Calculated properties

formula & symmetry & functional & result \\
\hline
triclinic Sr8MgMn6O20 & P1 & r2SCAN+U & calculated bandgap energy 0.74 eV \\
tetragonal BaScBi & I4/mmm & r2SCAN+rVV10 & plasma frequency 1.68 eV; RMS Fermi velocity 2.46 ×10⁵ m/s; λ × ρ_0 46.8 ×10⁻¹⁶ Ω m²; minimum plasma frequency 0.69 eV; Drude plasma energy (maximum over directions) 2.00 eV; electrical resistivity times electron mean free path (ρ·λ) for transport along the best axis 33.8 ×10⁻¹⁶ Ω m² \\
BaPdIrO6 & P312 & r²SCAN & Néel temperature 79 K; mean-field ordering temperature 100 K; Curie-Weiss temperature θ_CW 41 K; magnon band width 23 meV; maximum magnon velocity 5.1 km s⁻¹ \\
triclinic MgSnF4 & P-1 & r²SCAN & effective mass of holes at 9° to the b-axis 0.80 mₑ; m_h* (9° from a) 2.5 mₑ; effective hole mass along a direction tilted 8° from the normal to the a–b plane 11 mₑ \\
trigonal CsAgGa2Cl8 & P-3 & r2SCAN+rVV10 & conduction-band density-of-states effective mass 0.48 mₑ; conduction band effective density of states N_c at 300 K 8.3e+18 per cm³; energy separation between the two lowest conduction bands 0.95 eV; m_h* 8.9 mₑ; density of states effective mass of holes 13 mₑ; 300 K effective density of valence-band states N_V 1.1e+21 per cm³ \\
tetragonal BaAu2Zn9 & I4_1/amd & r²SCAN & unscreened intraband plasma energy 3.64 eV; minimum unscreened plasma energy over polarizations 2.78 eV; first (lowest) plasmon energy 10.95 eV; LSPR quality factor −ε′/ε″ (λ = 633 nm) 0.37; opaque-surface solar absorptance α_sol 32 %; visible light transmittance of a 10 nm film 16 % \\
trigonal Ba2ZnCoO2Te2 & P3m1 & r2SCAN+rVV10 & formation energy per atom -1.73 eV per atom \\
orthorhombic Sr3Co2Ni4P6 & Immm & r²SCAN & minimum Co–P interatomic distance 2.21 Å; minimum Ni–P interatomic distance 2.23 Å; minimum Sr–P interatomic distance 3.19 Å \\
Y8As3PTe4 & R-3m & r2SCAN+rVV10 & formation energy per atom -1.79 eV per atom \\
orthorhombic Ca2Ir3Sn5 & Cmc2_1 & r²SCAN & (ρλ)_max (worst transport axis) 53.2 ×10⁻¹⁶ Ω m² \\
cubic Co5PdSe8 & F-43m & r2SCAN+SOC & spin magnetization 0.06 T \\
Ag5Sb & P-62m & r²SCAN & L* (CIELAB colour) 86; a* value -4; CIE b* 2; chroma in the CIE L*a*b* colour space 5 \\